Simulation summary

formula  symmetry  method  mean Bader basin volume (Zr) [Å³]  mean Bader basin volume (Pt) [Å³]  mean Bader basin volume (C) [Å³]
orthorhombic PtZr3C  Cmcm  r2SCAN meta-GGA  14.8  29.0  15.1